crystal; method; shortest adsorbate-to-substrate O–Ir bond distance [angstrom]; shortest adsorbate-to-substrate C–Ir bond distance [angstrom]; d_O–C of the adsorbed species [angstrom]; longest carbon-carbon bond length in the adsorbate [angstrom]
cyclic adsorbate cyclo[CCH(O)CHCH2CHCH] on an Ir(211) slab; rev-vdW-DF2; 2.08; 2.08; 1.44; 1.53